Simulation summary

fivefold site of GaF$_3$(01-12), ligand transfer F* + SiCl(CH3)3 → Cl* + SiF(CH3)3, which hands Cl to a top Ga atom (originally bonded to 5 F), A = 2.01 nm² per surface cell by r2SCAN+rVV10 => Cl-Ga distance at the transition state (a bond that the reaction forms) 2.25 Å, Si-F distance at the transition state (a bond that the reaction forms) 2.13 Å, Si-Cl distance at the transition state (a bond that the reaction breaks) 2.55 Å, lower bound on the transition state's imaginary frequency 117 cm-1